Calculated properties

Within HSE06-D3(BJ)//r2SCAN+rVV10, the reaction O-H* + Ta(NtBu)(NMe2)3 → O-Ta(NHtBu)(NMe2)3* (Ta(NtBu)(NMe2)3 = (tert-butylimido)tris(dimethylamido)tantalum) at a full inhibitor layer of (dimethylamino)trimethylsilane (bound by SiMe3(NMe2) + H* → SiC3H9* + C2H7N; 0.7 per nm²) on methylated amorphous SiO₂ with 2.8 × 10¹⁴ Si-CH₃/cm² and 1.4 × 10¹⁴ OH/cm² (SiOCH model) (1.45 nm² supercell) (remark: not checked against measurements; one patch of a glass that a learned potential made; the slab may have a lower form) is found to have a transition-state level, with the zero of energy at the separated reactants of 0.02 eV, a reaction barrier from the adsorbed state of 1.11 eV, a ΔETS = ETS(with inhibitor) − ETS(without inhibitor), best site on each surface of 0.85 eV and a ΔE, separated reactants → adsorbed products of -1.44 eV.